Calculations on an O atom (bonded to 2 In and 2 Zn; 3.39 Å from the defect) at an O vacancy holding one H (charge -1; as H on metal; the missing O was bonded to 1 In, 2 Ga and 1 Zn; nearest metals Zn at 1.6 Å, In at 2.0 Å, Ga at 2.3 Å, In at 3.2 Å and Ga at 3.4 Å) in a-InGaZnO4 at a low density of 5.24 g/cm³ with r²SCAN (remark: such values missed their lab check; a learned potential made the glass; it may ionize in a larger cell; metals trap two of the electrons, and in HSE06 such forms are almost never as stable as charge +1) yield a quadrupole coupling C_Q of ¹⁷O of 3.84 MHz and a field-gradient asymmetry η of 0.62.